Calculated properties

wurtzite boron phosphide(10-10), 11.0-Å-thick slab; DFT (r2SCAN) (remark: doubtful: it includes the strain energy of another functional's geometry); surface energy: 1.60 J/m2
3R-WS2 [R3m]; LDA (VWN); electron effective mass: 0.51 m_e
rhombohedral ordered AlP0.75As0.25 [R3m, No. 160]; DFT-PBEsol; elastic constant C13: 44.50 GPa; elastic constant C33: 159.9 GPa; elastic constant C44: 38.76 GPa; Poisson's ratio (Hill average): 0.274; Vickers hardness (empirical estimate): 6.661 GPa; longitudinal speed of sound in a polycrystal: 7.222 km/s
orthorhombic AgCuAs2Te2(100) [Pmn2_1, No. 31], 6.5-Å-thick slab; DFT-PBE; ionization potential: 4.68 eV
orthorhombic ordered In0.6Al0.4As [Imm2, No. 44]; DFT-PBEsol; volume: 25.9 Å³/atom
tetragonal RuPdZnPb(110) [P4mm, No. 99], 6.8-Å-thick slab; rev-vdW-DF2; density of states within about 0.2 eV of the Fermi level: 0.718 states/eV per atom
monoclinic SnSSe [C2/m, No. 12], 2D slab, 2L; r2SCAN+D3(BJ) (remark: doubtful); electron effective mass: 0.34 m_e
C54 titanium digermanide(001), 11.0-Å-thick slab; optB88-vdW; work function: 4.26 eV
Y3In2Ga2AlN8 [C222]; DFT-PBEsol; electron effective mass: 0.19 m_e
orthorhombic Ti2IrNiSi2(100) [Pmn2_1, No. 31], 5.6-Å-thick slab; DFT (r2SCAN); surface energy: 2.65 J/m2
trigonal Ti2W3CN4 [P3m1, No. 156], neutral V_Ti (site 1 of 2), 40-atom host supercell; optB88-vdW; density of states within about 0.4 eV of the Fermi level: 0.297 states/eV per atom
orthorhombic ordered ThSi0.5Ge0.5 [Pmc2_1, No. 26]; DFT-PBEsol; lowest optical phonon at the zone centre (negative if imaginary): 69.71 cm⁻¹